DFT results

Task: estimate the GAM result for Bi2Se2Te (space group Immm, #71).
Answer: energy of formation -0.19 eV/atom
Experiment gives Bi2Se2Te (R-3m) a formation enthalpy of -128 kJ/mol.

Q: What does GGA-PBEsol give for XA-type AlFeMn2 (remark: doubtful)?
A: The volume is 11.3 Å³/atom.

Q: What does HSE12+SOC give for Al4NbW3 (space group Pm, #6)?
A: The calculated band gap is 0.00 eV.

Q: What does RPA@PBEsol give for Cr3N2 (space group R-3m, #166) (remark: doubtful: it includes the strain energy of another functional's geometry)?
A: The energy of formation is -0.30 eV/atom.

Q: What does r2SCAN meta-GGA give for MgO6SrTi2 (space group Fm-3m, #225)?
A: The mean electronic relative permittivity is 5.615, the long-wavelength refractive index (mean over directions) is 2.370 and the birefringence (extraordinary less ordinary index) is 0.000.

Q: What does GGA-PBEsol give for Nb (space group Cccm, #66)?
A: The density of states within about 0.2 eV of the Fermi level is 1.084 states/eV per atom.

Q: What does HISS give for BeHg3S4 (space group I-42m) (+1% biaxial strain in the (001) plane)?
A: The lowest optical phonon at the zone centre (negative if imaginary) is 38.01 cm⁻¹.

Task: estimate the optB88-vdW result for HgMg2S2Se (space group R3m, #160).
Answer: mean electron mass 0.12 m_e

Q: What does GGA-PBEsol give for Al3MnNi2 (space group P4/mmm, #123)?
A: The density of states within about 0.2 eV of the Fermi level is 0.461 states/eV per atom, the spin polarisation near the Fermi level is -16.45 %, the shear modulus (Hill average) is 80.34 GPa, the Young's modulus (Hill average) is 206.9 GPa, the elastic constant C11 is 252.0 GPa and the elastic constant C12 is 105.1 GPa.

Task: estimate the SCAN result for Cu3HfS4 (space group P-43m, #215).
Answer: density of states within about 0.2 eV of the Fermi level 1.024 states/eV per atom

Q: What does GGA-PBEsol give for Cu2NiO2 (space group P-3m1)?
A: The volume is 9.6 Å³/atom.

Task: estimate the MS-B86bl result for D03 LaMg3 (remark: doubtful: the k-mesh, or the interpolation on it, may be too coarse).
Answer: density of states within about 0.2 eV of the Fermi level 0.463 states/eV per atom and mean Fermi velocity 6.136 10⁵ m/s

Q: What does r2SCAN+SOC give for As3Nb3PSb2Ta3 (space group C2, #5) (at 6 GPa)?
A: The volume is 17.8 Å³/atom.

Task: estimate the r2SCAN meta-GGA result for AsTi (space group P-6m2, #187) (-2% biaxial strain in the (0001) plane).
Answer: lattice constant a 3.415 Å, lattice constant c 3.386 Å, density 5.962 g/cm³, mean distance to the nearest neighbour 2.599 Å, shortest distance from As to its first shell of neighbours 2.599 Å and longest distance from As to its first shell of neighbours 2.599 Å

Q: What does r2SCAN meta-GGA give for In2Mn3Ti6Tl (space group Cmmm, #65)?
A: The density of states within about 0.4 eV of the Fermi level is 0.534 states/eV per atom.

Task: estimate the SevenNet-0 (machine-learned potential) result for ZrMnCoGe (space group F-43m) (+3% biaxial strain in the (001) plane).
Answer: volume 14.4 Å³/atom